crystal & system & functional & remark & energy barrier from the adsorbed reactants to the transition state [eV] & E$_{TS}$ (relative to separated reactants) [eV] & activation energy of the reverse reaction [eV] \\
\hline
amorphous SiO$_2$ with a free OH density of 1.4 nm⁻² & etch step (*O)2Si(OH)2 + H2O(g) → (*O)Si(OH)3 + *OH (H2O breaking the Si-O back bond, with a neighbouring group of the surface as the proton's relay; once the site has reacted with 1 H2O), at the Si that starts bonded to O at 1.61, O at 1.62, O at 1.63 and O at 1.63 Å, whose 1.63 Å bond breaks, 1.45 nm² cell & HSE06-D3(BJ)//r2SCAN+rVV10 with a ωB97M-V cluster correction & r2SCAN+rVV10 missed its lab check on barriers; one patch of a glass that a learned potential made; one site of one small amorphous model; the surface is metastable, as it has a lower form & 2.67 & 2.09 & 2.25 \\